formula & symmetry & system & method & result \\
\hline
Sc4InAlN6 & P2/m & point defect Ga_Al, 1 in 4 & DFT (PBEsol) & energy of substitution 2.02 eV \\
Pt2Ag(0001) slab & P-3m1 & 14.0 Å film & HISS & E_vac − E_F 6.00 eV \\
Ta2AuAl & - & thin (110)-oriented layer, about 8 Å thick, with Ga for the outermost Al & DFT (PBEsol) & nearest-neighbor distance averaged over all atoms 2.733 Å; thickness d from the bottommost to the topmost atom 6.418 Å; nearest-neighbour distance from a substitution site to the rest of the slab 2.825 Å \\
In5As3S3 & Pm & point defect Cl_S (2-fold site), 1 in 9 & r2SCAN meta-GGA & lattice parameter a 4.233 Å; cell length b 12.55 Å; unit cell dimension c 6.027 Å; doped-site bond distance d_avg, averaged over the 2 nearest neighbours 2.538 Å; relative change in mean atomic volume 1.710 % \\
Hf6GaP2(10-10) slab & P-62m & 18.5 Å film & r2SCAN meta-GGA & electronic density of states near the Fermi level (within about 0.2 eV) 0.586 states/eV per atom \\
CeCo4B4-type YRh4B4 & - & point defect Al_B, 1 in 16 & r2SCAN meta-GGA & electronic density of states near the Fermi level (within about 0.4 eV) 0.380 states/eV per atom \\
Hf3P & I-4 & Ti substituting for Hf (14-fold site), 8.33% Ti & r2SCAN meta-GGA & lattice parameter a 10.67 Å; unit cell dimension c 5.256 Å; mean distance between the dopant and the closest atom 2.614 Å; relative change in mean atomic volume -1.334 % \\
NiSiP2 & P3m1 & (11-20) surface, 8.6 Å film & HSE06 hybrid DFT & electronic density of states near the Fermi level (within about 0.2 eV) 0.226 states/eV per atom \\